CaMgAg2Au3 (space group C2)
functional: DFT (LDA)
remark: doubtful: it includes the strain energy of another functional's geometry
ΔE_f: -0.47 eV atom⁻¹

Ir2Si (space group Fm-3m)
functional: DFT-PBEsol
ΔE_f: -0.47 eV atom⁻¹

ζ-Mn2N (space group Pbcn)
functional: DFT-PBEsol
ΔE_f: -0.41 eV atom⁻¹

ScSi2 (space group I4/mmm)
functional: r²SCAN-L
ΔE_f: -0.18 eV atom⁻¹

AuSbSn (space group R-3m)
functional: DFT-PBEsol
ΔE_f: -0.07 eV atom⁻¹

Hf4CrC2N3 (space group I4mm)
functional: DFT-HSE06
remark: not the ground state; doubtful
ΔE_f: -1.24 eV atom⁻¹

FeTl3 (space group P42/mnm)
functional: DFT-PBEsol
ΔE_f: 0.28 eV atom⁻¹

wurtzite germanium carbide (space group P63mc)
functional: GAM
ΔE_f: 0.50 eV atom⁻¹

Ba2Pt2Au2BiAsSb2 (space group Pm)
functional: DFT-PBEsol
ΔE_f: -0.71 eV atom⁻¹

PbZn3S3Te (space group R3m)
functional: PBEsol+D3
remark: doubtful: it includes the strain energy of another functional's geometry
ΔE_f: -0.55 eV atom⁻¹

ordered In0.25Ga0.375Al0.375As (space group P3m1), P3m1-ordered, unlike-pair fraction 30%
functional: DFT-HSE06
ΔE_f: -0.48 eV atom⁻¹

ordered TiSe1.5Te0.25S0.25 (space group P1)
functional: mBEEF
remark: doubtful: it includes the strain energy of another functional's geometry
ΔE_f: -1.13 eV atom⁻¹

Y3Ni2Au3 (space group P-62m)
functional: MACE-MPA-0 (machine-learned potential)
ΔE_f: -0.69 eV atom⁻¹

Hf2TaS2Se4 (space group P3m1)
functional: RPA@r²SCAN
remark: doubtful: it includes the strain energy of another functional's geometry
ΔE_f: -1.36 eV atom⁻¹

Pb3Hf2S7 (space group I4/mmm)
functional: DFT-HSE06
ΔE_f: -0.95 eV atom⁻¹

Zr4ZnCdO (space group P-1)
functional: SOGGA
remark: doubtful: it includes the strain energy of another functional's geometry
ΔE_f: -0.90 eV atom⁻¹

FePdSe4 (space group P21/c)
functional: DFT-PBEsol
ΔE_f: -0.36 eV atom⁻¹

ZnSnSeTe (space group P3m1)
functional: rVV10
ΔE_f: -0.33 eV atom⁻¹

CrFe5Ni (space group R3m)
functional: DFT-r2SCAN
remark: doubtful
ΔE_f: 0.18 eV atom⁻¹

WPb3S4Se4 (space group R3m)
functional: DFT-PBEsol
ΔE_f: -0.28 eV atom⁻¹

AuGa (space group Pnma)
functional: DFT-r2SCAN
ΔE_f: -0.22 eV atom⁻¹

Y4Hf3 (space group I4/mmm)
functional: BEEF-vdW
ΔE_f: 0.13 eV atom⁻¹

ordered W0.25Mo0.75S0.5SeTe0.5 (space group P3m1)
functional: r²SCAN+D3(BJ)
remark: doubtful: it includes the strain energy of another functional's geometry
ΔE_f: -0.63 eV atom⁻¹

Ta4N5 (space group I4/m)
functional: SevenNet-l3i5 (machine-learned potential)
ΔE_f: -1.14 eV atom⁻¹